Computed values

DFT-PBE gives BaHI (P4/nmm) (+1.12% shear strain between [100] and [001]) a mean electron mass of 0.59 m_e. DFT-PBEsol predicts that AlIn<sub>3</sub>P<sub>4</sub> (No. 215) (+2% strain applied along the [110] axis) has a mean electron mass of 0.10 m_e. DFT-PBEsol predicts that MgSn2ZnO4 (Pm) has a mean electron mass of 0.43 m_e. DFT-r2SCAN gives orthorhombic calcium dichloride (No. 58) a mean electron mass of 0.90 m_e. DFT-PBEsol gives ZrSi3O8 (C2/m) a mean electron mass of 1.07 m_e. DFT-r2SCAN gives LaLuTaNbO<sub>8</sub> (No. 3) (biaxially strained by +2% in the (010) plane, cell otherwise fixed) a mean electron mass of 2.63 m_e. RPBE gives hafnium titanate (HfTiO<sub>4</sub>) (No. 119) a mean electron mass of 0.84 m_e. DFT-PBEsol predicts that Zr2Fe2AsI (R3m) has a mean electron mass of 0.41 m_e. GFN1-xTB (tight binding) predicts that AlB<sub>3</sub>N<sub>4</sub> (No. 160) (under an applied pressure of 1.5 GPa) has a mean electron mass of 1.78 m_e. DFT-PBE gives YScInAlO<sub>6</sub> (No. 146) (uniaxial strain ∥ [1-100]: +3%, transverse dimensions constant) a mean electron mass of 0.44 m_e. DFT-r2SCAN gives ScBiAl<sub>2</sub>O<sub>6</sub> (No. 146) a mean electron mass of 0.61 m_e. DFT-PBEsol predicts that Mg<sub>3</sub>CdO<sub>4</sub> (No. 221) (under biaxial strain of +1% in the (001) plane) has a mean electron mass of 0.25 m_e.